Calculated properties

Task: estimate the DFT (r2SCAN) result for B₂Co₅GaMg₂ (P4/mbm).
Answer: mean Bader basin volume (Mg) 4.9 Å³, mean Bader basin volume (Co) 13.3 Å³, mean Bader basin volume (Ga) 12.8 Å³ and mean Bader basin volume (B) 8.2 Å³

Task: estimate the r²SCAN+U result for FeGa₃La₄O₁₂ (P-1).
Answer: electrons per atom (filled shells, Ga 4s) 0.5, band centre from the valence band top (filled shells, Ga 4s) -6.30 eV, electrons per atom (filled shells, Ga 4p) 0.7, band centre from the valence band top (filled shells, Ga 4p) -4.02 eV, electrons per atom (filled shells, O 2p) 4.9 and band centre from the valence band top (filled shells, O 2p) -2.36 eV

Q: What does r²SCAN+rVV10 give for Br₆CsHIr (P1)?
A: The formation energy is -0.6 eV per atom.

Task: estimate the DFT (r2SCAN) result for Ag₂BS₄Sb (Pmn2₁).
Answer: field gradient Vzz (B) 0.54 ×10²¹ V/m², field gradient's asymmetry (B) 0.67, quadrupole coupling size (B) 0.527 MHz and highest NQR line (B) 0.283 MHz

Task: estimate the hybrid DFT (HSE06) result for CdI₄V (C2/m).
Answer: sizes of the largest moments within atomic spheres (V) 2.70 μB

Q: What does DFT (r2SCAN) give for FeNi₂Zn (P4/mmm)?
A: The net magnetic moment is 1.0 μB per atom.

Q: What does DFT (r2SCAN) give for O₆Pm₂Rb₃Sm (C2/m)?
A: The nearest neighbours (Sm–O) is 2.38 Å, the nearest neighbours (Pm–O) is 2.40 Å and the nearest neighbours (Rb–O) is 2.94 Å.

Q: What does r²SCAN+rVV10 give for C₈H₂₀N₆O₄S₂ (P-1)?
A: The bulk over shear modulus is 1.86, the longitudinal sound speed is 4.49 km/s, the transverse sound speed is 2.51 km/s, the mean sound speed is 2.80 km/s, the Debye temperature is 403 K and the minimum lattice thermal conductivity is 1.2 W/(m K).

Task: estimate the DFT (r2SCAN) result for BN₂Na₃ (P2₁/c).
Answer: electron density of states mass 0.46 m_e, effective density of conduction states at 300 K 7.8e+18 per cm³, distance to the next conduction band 2.24 eV, hole mass 4.0 m_e, hole density of states mass 3.8 m_e and effective density of valence states at 300 K 1.9e+20 per cm³

Task: estimate the DFT (r2SCAN) result for AsPSe₂Y₄ (P2/m).
Answer: shear modulus 54.4 GPa, Young's modulus 134 GPa, Poisson ratio 0.23, density 5.38 g/cm³, hydrostatic bulk modulus 83.1 GPa and universal anisotropy index 0.72

Q: What does r²SCAN+rVV10 give for C₁₀H₁₀Cl₂HgN₆O₂ (P-1)?
A: The bulk modulus is 16 GPa.

Q: What does r²SCAN+rVV10 give for Br₁₀IrNd₆ (P-1)?
A: The net moment without 4f moments is 1 μB per formula unit and the magnetisation without 4f moments is 0.020 T.

Task: estimate the DFT (r2SCAN) result for Al₂La₂Sc (P4/mbm).
Answer: mean Bader basin volume (La) 27.4 Å³, mean Bader basin volume (Sc) 22.2 Å³ and mean Bader basin volume (Al) 33.2 Å³

Q: What does r²SCAN+rVV10 give for Ag₂AuSe₄Si (I-42m)?
A: The width of hyperbolic range is 0.00 eV and the mean interband ε2 from 800 to 2500 nm is 7.3.

Task: estimate the DFT (r2SCAN) result for Ti5Nb2Pt (I4/mmm).
Answer: field gradient Vzz (Nb) 6.39 ×10²¹ V/m², field gradient's asymmetry (Nb) 0.05, quadrupole coupling size (Nb) 49.5 MHz and highest NQR line (Nb) 8.24 MHz

Task: estimate the DFT (r2SCAN) result for Ba6SrMg5 (Immm).
Answer: mean Bader basin volume (Ba) 38.3 Å³, mean Bader basin volume (Sr) 36.3 Å³ and mean Bader basin volume (Mg) 53.6 Å³